DFT results

MgNi₄Sb in F4̄3m / r²SCAN / electronic density of states near the Fermi level (within about 0.4 eV) 0.941 states/eV per atom
Fe5CoGe6 in P2/m, neutral Fe vacancy (site 2 of 4), 24-atom cell / r²SCAN / electronic density of states near the Fermi level (within about 0.4 eV) 0.574 states/eV per atom / spin polarisation of the electronic states near the Fermi level -12.81 % / total spin moment ms of the cell 21.79 μ_B / highest spin moment of any atom 2.569 μ_B
Ti3Co4Al in P4/mmm / GGA-PBEsol / electronic density of states near the Fermi level (within about 0.4 eV) 0.875 states/eV per atom / spin polarisation of the electronic states near the Fermi level 19.10 % / highest spin moment of any atom 0.698 μ_B
NiCu₅Al₂ in Fddd, substitutional zinc impurity at the aluminum site, substituted fraction x = 1/8 / r²SCAN / electronic density of states near the Fermi level (within about 0.4 eV) 0.363 states/eV per atom